Relaxed structures from a DFT study of an O vacancy near the interface of Hf0.5Zr0.5O2/SiO2 on Si(001)

They can include metastable forms and reference structures, such as a clean host or a free molecule. Learned potentials proposed many of the starting structures, and made any amorphous part.

A periodic cell (H8Hf34O259Si244Zr32), relaxed in HSE06:
577
Lattice="10.8885 10.8885 0 -10.8885 10.8885 0 1.0861 -0.355 38.0228" pbc="T T T"
O -2.557 8.086 0.224
O -8.025 13.586 0.159
O 2.862 13.586 0.164
O -2.556 18.973 0.224
Si -1.419 9.243 0.277
Si -6.853 14.715 0.296
Si 4.034 14.715 0.303
Si -1.42 20.132 0.279
Si 1.6 1.704 0.419
Si 2.012 7.03 0.376
Si -6.773 9.365 0.446
Si 4.116 9.364 0.444
Si 1.599 12.591 0.421
Si 2.012 17.919 0.382
Si -3.678 6.949 0.509
Si -3.677 17.836 0.508
Si -1.707 3.546 0.631
Si -3.379 12.661 0.583
Si 7.508 12.661 0.587
Si -1.705 14.434 0.63
Si 0.25 8.119 1.554
Si -8.058 10.917 1.631
Si 2.832 10.916 1.631
Si 0.25 19.009 1.558
Si 3.025 5.432 1.723
Si -2.408 10.877 1.723
Si 8.481 10.877 1.726
Si -5.214 13.641 1.669
Si 5.674 13.641 1.674
Si 3.025 16.321 1.729
Si -2.576 5.357 1.813
Si -5.247 8.163 1.763
Si 5.642 8.161 1.761
Si -2.574 16.245 1.813
Si 0.107 2.73 1.862
Si 0.107 13.618 1.865
Si -1.095 6.763 3.004
Si -9.355 9.505 3.009
Si 1.533 9.502 3.007
Si -6.613 12.237 2.988
Si 4.275 12.236 2.99
Si -1.095 17.651 3.006
Si 1.564 4.125 3.075
Si -6.544 6.768 3.137
Si 4.345 6.766 3.134
Si -3.849 9.54 3.06
Si 7.039 9.539 3.06
Si 1.563 15.014 3.08
Si -1.1 1.26 3.199
Si -3.96 4.077 3.17
Si -1.103 12.148 3.2
Si -3.96 14.964 3.167
Si -2.535 2.674 4.445
Si 0.216 5.453 4.447
Si -2.478 8.13 4.379
Si -7.974 8.158 4.396
Si 2.915 8.155 4.392
Si -5.257 10.883 4.393
Si 5.632 10.881 4.394
Si -7.957 13.595 4.386
Si -2.538 13.562 4.445
Si 2.932 13.594 4.39
Si -2.479 19.019 4.381
Si -5.244 5.433 4.547
Si -10.63 10.802 4.504
Si 0.258 10.8 4.502
Si -5.244 16.319 4.545
Si 0.215 16.343 4.451
Si 4.256 4.043 5.812
Si -1.15 4.055 5.78
Si -3.826 6.799 5.811
Si 1.572 6.806 5.786
Si -6.599 9.508 5.77
Si -1.148 9.458 5.804
Si 4.288 9.505 5.768
Si -9.278 12.224 5.795
Si -3.905 12.216 5.789
Si 1.608 12.221 5.794
Si 6.987 12.215 5.787
Si -1.154 14.943 5.781
Si 4.257 14.932 5.814
Si -3.828 17.686 5.811
Si 1.571 17.698 5.79
Si -1.147 20.349 5.805
Si 0.218 2.69 7.139
Si 2.913 5.432 7.142
Si 5.662 8.15 7.144
Si -5.224 8.153 7.144
Si -2.524 10.845 7.119
Si 8.366 10.847 7.122
Si 0.214 13.575 7.137
Si 5.644 13.577 7.15
Si 2.912 16.322 7.144
Si -2.491 5.409 7.171
Si 0.21 8.116 7.172
Si -7.935 10.869 7.17
Si 2.953 10.864 7.167
Si -5.253 13.575 7.152
Si -2.496 16.298 7.173
Si 0.209 19.009 7.176
Si -3.878 4.039 8.506
Si 1.569 4.072 8.498
Si -6.589 6.769 8.496
Si -1.137 6.762 8.546
Si 4.295 6.768 8.498
Si -9.314 9.491 8.509
Si -3.857 9.506 8.509
Si 1.574 9.485 8.505
Si 7.029 9.504 8.506
Si -6.574 12.223 8.541
Si -1.171 12.207 8.479
Si 4.318 12.223 8.528
Si 9.722 12.21 8.482
Si -3.89 14.928 8.505
Si 1.563 14.959 8.494
Si -1.142 17.654 8.546
Si 0.171 10.824 9.833
Si 11.059 10.83 9.84
Si 2.957 13.627 9.84
Si 2.951 2.739 9.856
Si 0.222 5.397 9.895
Si 5.643 5.399 9.869
Si -7.934 8.137 9.864
Si -2.516 8.134 9.883
Si 2.951 8.135 9.869
Si 8.364 8.134 9.886
Si -5.193 10.861 9.885
Si 5.696 10.866 9.876
Si -2.544 13.547 9.858
Si 8.362 13.554 9.868
Si 0.211 16.282 9.892
Si 5.655 16.291 9.864
Si 1.559 1.335 11.098
Si 1.565 12.221 11.075
Si -1.175 4.033 11.212
Si -3.89 6.767 11.221
Si 1.589 6.774 11.236
Si 6.981 6.769 11.223
Si -6.528 9.474 11.214
Si 4.353 9.49 11.205
Si -1.207 14.922 11.197
Si 1.592 17.658 11.219
Si 4.316 4.059 11.289
Si -1.179 9.495 11.27
Si 9.705 9.496 11.269
Si -3.863 12.202 11.299
Si 7.034 12.198 11.288
Si 4.325 14.945 11.27
Si -7.921 10.916 12.411
Si 2.971 10.934 12.411
Si 0.173 13.493 12.431
Si 0.183 2.604 12.483
Si -2.522 5.423 12.566
Si 2.965 5.467 12.631
Si -5.199 8.111 12.647
Si 0.223 8.135 12.59
Si 5.67 8.128 12.639
Si -2.568 16.289 12.57
Si 2.979 16.354 12.606
Si 0.213 19.003 12.569
Si -2.557 10.802 12.703
Si 8.331 10.805 12.708
Si -5.217 13.565 12.678
Si 5.69 13.572 12.656
Si -9.214 9.524 13.735
Si 1.535 14.886 13.693
Si 1.55 3.995 13.762
Si 1.668 9.57 13.757
Si -1.158 6.783 13.942
Si -6.617 12.143 13.946
Si -1.102 12.167 13.929
Si 4.287 12.166 13.932
Si -1.175 17.643 13.909
Si 9.777 12.15 13.969
Si -3.889 14.966 14.046
Si 7.06 14.952 13.999
Si 4.245 6.881 14.072
Si 6.992 9.428 14.144
Si 4.287 17.712 14.076
Si -3.887 9.428 14.151
Si 0.048 16.022 15.046
Si 2.62 2.439 15.118
Si 0.051 5.156 15.084
Si 2.634 13.384 15.066
Si 0.561 0.09 15.159
Si -2.152 2.931 15.235
Si -7.598 8.679 15.197
Si 3.275 8.746 15.237
Si -5.8 10.332 15.233
Si 5.099 10.363 15.235
Si 0.571 11.052 15.171
Si -2.159 13.813 15.189
Si -4.966 5.662 15.327
Si 5.826 5.712 15.353
Si 8.215 7.778 15.434
Si -2.651 7.819 15.479
O 1.544 1.311 15.587
O 1.572 12.265 15.595
O -1.036 4.054 15.68
O -1.034 14.922 15.658
O -3.816 6.723 15.788
O 7.038 6.711 15.805
H 0.847 16.654 16.118
H 0.822 5.807 16.163
O 3.059 14.2 16.404
O 3.035 3.133 16.524
O -2.696 13.05 16.531
O 0.339 10.256 16.585
H -5.523 10.747 16.638
H 5.391 10.791 16.632
O 8.157 13.121 16.591
O 0.355 21.048 16.568
O 5.064 5.327 16.748
O 2.499 8.648 16.71
O 5.313 16.014 16.73
O 2.492 19.392 16.651
O -1.946 18.948 16.89
O -1.997 8.14 16.958
Si 1.338 20.154 17.515
Si 1.301 9.368 17.561
O -4.378 14.44 17.902
O -0.83 16.755 17.917
Si 2.508 3.318 18.042
O -0.889 5.983 17.991
Si -3.008 13.593 18.02
Si 2.615 14.251 17.956
O 1.081 4.112 18.063
Si 7.974 13.556 18.141
O 1.098 14.859 18.087
Si -1.087 18.335 18.122
Si -1.123 7.567 18.215
O 0.327 8.278 18.243
Si 5.392 15.404 18.211
Si -5.601 15.463 18.156
O 0.341 19.092 18.235
O 6.492 14.213 18.252
O -1.612 3.55 18.528
O -1.639 14.34 18.512
O -8.766 10.16 18.619
O 2.667 12.766 18.558
O 3.858 15.053 18.648
Si -0.364 15.365 18.627
O 3.838 4.034 18.689
Si -0.366 4.599 18.673
O 1.986 10.253 18.73
O 2.251 1.905 18.765
O -3.437 12.403 18.996
O 7.915 12.261 19.088
O 5.892 5.535 19.316
O -4.909 5.566 19.295
Si 2.067 11.653 19.543
O -1.92 18.527 19.537
O -1.887 7.834 19.65
Si -9.017 11.458 19.574
O 0.261 0.507 19.873
O 0.557 12.149 19.904
O -4.275 10.128 20.023
O 6.763 10.054 19.99
O -0.12 4.872 20.223
O -0.16 15.674 20.191
Si -3.377 11.467 20.296
Si 7.814 11.273 20.352
O -1.783 11.181 20.49
Si -4.5 5.281 20.841
Si -4.509 16.146 20.833
Si 10.07 10.748 20.876
O -8.18 11.431 20.95
O 2.933 11.538 20.895
Si -0.506 11.951 21.079
O -3.038 15.565 21.143
Si -1.685 18.861 21.098
O -0.505 19.978 21.137
O -3.066 4.666 21.188
Si -1.709 8.098 21.248
Hf -4.943 8.87 21.363
Hf 6.017 8.865 21.359
O -4.563 6.774 21.502
O 6.391 6.755 21.482
O -5.578 15.119 21.518
O 5.249 15.177 21.474
O -0.518 9.039 21.609
O 3.275 5.821 21.7
O -3.836 12.144 21.677
O 3.168 16.747 21.733
O 7.37 11.929 21.753
Zr -1.119 15.406 21.832
Zr -1.102 4.56 21.869
O -6.821 8.332 21.945
O 4.159 8.298 21.873
O -0.85 13.356 21.889
O 7.957 8.618 21.986
O -1.573 6.722 22.132
O -3.061 8.682 22.056
O -1.414 17.593 22.074
O -0.707 2.723 22.239
O 2.879 3.2 22.21
O 1.579 7.784 22.162
O 2.858 14.119 22.218
Si 3.861 15.369 22.235
O 1.454 18.698 22.222
Si 3.904 4.435 22.252
Si 3.037 7.256 22.39
O 10.521 11.034 22.423
O 0.149 11.236 22.379
Si 2.932 18.178 22.436
O 5.415 10.34 22.613
O -5.575 10.371 22.627
Hf -7.758 11.994 22.806
Hf 3.158 12.007 22.802
Zr 0.709 9.289 23.144
O 0.474 5.055 23.205
O 0.414 15.731 23.181
O 2.609 10.042 23.311
Zr -3.265 17.581 23.33
Zr 0.655 20.228 23.274
Zr -3.294 6.711 23.359
O -8.411 10.031 23.384
Hf -4.326 11.805 23.574
Hf 6.601 11.788 23.603
O -6.001 12.907 23.619
O 4.918 12.884 23.594
O 1.547 1.821 23.692
O 1.602 12.77 23.764
Hf -0.533 1.667 23.879
O 3.831 4.674 23.897
O -4.421 5.105 23.867
O 3.834 15.584 23.891
O -2.015 15.837 23.934
O -4.4 15.986 23.854
O -2.023 4.97 24.01
O 5.91 7.683 24.022
Hf -0.445 12.498 23.983
O -2.475 12.935 24.026
O 3.369 7.285 24.063
O -5.044 7.689 24.075
O 8.342 12.945 24.104
O 3.287 18.189 24.099
Hf 1.798 3.882 24.168
Zr -6.469 9.265 24.193
Zr 4.44 9.276 24.169
Hf 1.861 14.773 24.231
O 0.605 7.909 24.712
O 0.557 18.79 24.748
Zr -0.452 6.116 24.794
O -2.183 7.526 24.847
O -0.255 10.704 24.795
O 10.721 10.679 24.819
Zr -0.456 16.961 24.789
O -2.161 18.393 24.807
O -4.641 10.213 24.922
O 6.266 10.204 24.934
Hf 5.051 6.002 25.009
Hf 5.037 16.886 25.038
O -7.173 11.268 25.103
O 3.736 11.276 25.121
Zr -3.375 14.565 25.052
Zr 7.506 14.595 25.072
O 0.107 3.161 25.257
O 0.115 14.02 25.305
O 1.388 5.537 25.546
O 1.389 16.436 25.499
O -4.314 12.637 25.56
O 6.549 12.611 25.619
Zr 4.547 13.138 25.788
Zr -6.358 13.164 25.757
O 2.691 3.066 25.888
O -5.295 14.979 25.949
O 2.708 13.962 25.951
O 5.578 14.978 25.965
Hf 2.163 7.365 26.065
O -7.184 8.834 26.1
O 3.719 8.831 26.072
Hf 2.148 18.272 26.085
O -4.193 6.331 26.379
O 6.705 6.34 26.358
O 3.787 6.107 26.551
O -2.262 9.815 26.591
O 8.637 9.818 26.579
O -1.112 16.934 26.649
O 3.756 16.998 26.567
O -1.108 6.074 26.683
Hf -2.588 7.639 26.849
Hf 8.306 7.641 26.832
Hf -0.347 10.492 26.84
Hf 10.55 10.529 26.822
Zr -4.059 10.692 26.802
Zr 6.842 10.696 26.822
O 1.483 0.863 26.95
O 1.278 9.171 26.936
O 1.473 11.72 26.914
O -2.899 14.69 26.948
O 1.274 20.075 26.947
O -2.911 3.805 26.98
Zr -7.863 10.54 26.985
Zr 3.028 10.519 26.977
O -0.938 1.552 27.107
O -0.939 12.41 27.12
Hf 0.915 2.803 27.156
Hf 0.932 13.656 27.215
O -6.178 11.839 27.383
O 4.698 11.828 27.417
O 6.543 8.849 27.625
O -4.369 8.863 27.621
Zr -4.392 15.869 27.924
Zr -4.39 4.979 27.952
O 1.923 6.936 28.109
O -0.93 7.982 28.124
O 1.895 17.817 28.117
O -0.931 18.843 28.102
O -3.616 12.083 28.223
O 7.286 12.077 28.246
O -0.497 3.984 28.259
O -0.501 14.863 28.26
O 2.251 3.797 28.362
Hf -2.015 13.447 28.448
O 2.247 14.702 28.391
Hf -2.005 2.566 28.464
Zr 3.356 5.511 28.541
O -5.971 14.593 28.473
O 4.916 14.592 28.5
O -2.877 6.229 28.616
Zr 3.351 16.413 28.559
O -2.872 17.111 28.59
Hf -0.942 5.919 28.824
Hf -0.94 16.802 28.823
O 5.208 6.441 28.903
O -5.691 6.453 28.913
O -0.259 10.384 28.927
O 10.609 10.378 28.932
O -8.119 9.759 28.957
O 2.776 9.758 28.954
Zr 0.825 8.558 29.053
Zr 0.807 19.458 29.054
Zr -5.285 12.824 29.25
Zr 5.614 12.824 29.267
O 0.921 12.802 29.431
O 0.888 1.922 29.458
Hf -5.114 8.382 29.457
Hf 5.786 8.366 29.457
O -3.596 14.403 29.466
O 7.294 14.4 29.483
O -5.482 10.514 29.694
O 5.418 10.498 29.698
O -7.154 12.437 29.945
O 3.749 12.433 29.971
O 0.19 6.971 30.191
O 0.171 17.867 30.193
Hf 2.346 2.999 30.262
O -1.635 12.804 30.329
O 9.238 12.8 30.348
Hf 2.364 13.889 30.277
O 2.901 5.125 30.425
O 2.913 16.017 30.445
O -3.514 8.25 30.457
O 7.383 8.233 30.464
Hf -7.27 10.41 30.593
Hf 3.632 10.401 30.59
Zr 0.001 11.418 30.653
Zr 10.878 11.416 30.657
O -1.34 4.692 30.832
O -1.34 15.585 30.828
O -6.459 8.526 30.976
O 4.435 8.513 30.972
O 0.888 9.397 30.967
O 0.886 20.285 30.97
O -5.044 13.433 31.317
O 5.848 13.433 31.332
Zr -2.971 14.173 31.474
Zr 7.921 14.169 31.491
O 1.974 0.882 31.673
O 1.064 3.729 31.729
O 1.971 11.775 31.675
O 1.062 14.613 31.722
Si -0.303 4.533 32.047
Si 7.72 8.45 32.025
Si -3.17 8.454 32.018
Si -0.303 15.42 32.044
O 3.506 3.412 32.132
O 3.506 14.299 32.148
O -3.801 4.979 32.177
Hf 0.278 7.897 32.222
O -3.8 15.866 32.172
Hf 0.277 18.786 32.226
O 2.41 7.246 32.331
O -1.709 7.899 32.272
O 2.408 18.136 32.337
O -1.708 18.785 32.286
O -3.415 10.002 32.385
O 7.473 9.999 32.386
O -1.004 11.046 32.361
O 9.884 11.044 32.374
Zr 2.519 5.216 32.536
Zr 2.519 16.106 32.547
Si -6.059 13.522 32.59
Si 4.831 13.52 32.603
O 0.346 5.85 32.701
O -3.076 12.641 32.708
O 7.809 12.637 32.726
O 0.35 16.736 32.698
O -7.665 9.874 32.775
O 3.228 9.873 32.766
O -4.363 7.642 32.855
O 6.525 7.64 32.861
O 4.755 5.996 33.038
Hf -6.82 7.992 33.037
Hf 4.071 7.987 33.033
Si -2.475 11.181 33.003
Si 8.411 11.176 33.013
O -6.623 12.039 32.962
O 4.267 12.038 32.974
O 4.753 16.889 33.043
Si -8.132 11.396 33.067
Si 2.758 11.394 33.066
O -1.092 3.62 33.169
Si -4.491 5.993 33.191
Si 6.399 5.989 33.191
O -1.09 14.509 33.166
O -5.463 14.227 33.935
O 5.428 14.228 33.945
O 0.301 8.735 34.022
O 0.304 19.622 34.026
O 1.932 0.809 34.385
O 1.935 11.691 34.387
O 2.454 5.25 34.491
O 2.452 16.14 34.5
O -3.688 5.877 34.605
O -2.624 10.988 34.623
O 8.258 10.979 34.632
O -3.684 16.759 34.602
Si -0.885 3.455 34.825
Si -0.883 14.345 34.822
O 3.43 7.66 34.895
O 3.43 18.55 34.9
O 0.637 2.901 35.181
O 0.637 13.785 35.179
O -1.614 7.473 35.346
O -2.074 13.411 35.343
O 8.816 13.404 35.347
O -1.613 18.362 35.348
O 3.494 2.547 35.426
O -1.249 4.92 35.387
O 3.493 13.433 35.431
O -1.242 15.811 35.384
Si 1.967 1.961 35.534
Si 2.465 6.497 35.52
Si -0.123 8.153 35.455
Si 1.967 12.845 35.535
Si -5.771 13.698 35.461
Si 5.117 13.697 35.469
Si 2.465 17.388 35.528
Si -0.123 19.043 35.458
Si -2.392 6.073 35.574
Si -3.064 12.156 35.646
O -4.673 12.485 35.597
O 6.214 12.484 35.605
Si -2.389 16.961 35.572
Si 7.823 12.152 35.651
O 0.958 7.009 35.815
O 0.958 17.9 35.824
O -0.077 9.22 36.708
O -5.449 14.685 36.719
O 5.438 14.686 36.727
O -0.079 20.112 36.711
O 1.885 1.253 36.989
O 2.889 5.914 36.978
O 1.884 12.139 36.991
O 2.889 16.803 36.984
O -3.016 6 37.07
O -2.729 11.693 37.145
O -3.013 16.886 37.069
O 8.158 11.69 37.151
H -0.147 3.614 37.322
H -5.037 9.582 37.259
H 5.853 9.581 37.259
H -0.144 14.503 37.321
O -6.772 7.882 37.997
O 4.117 7.881 37.993
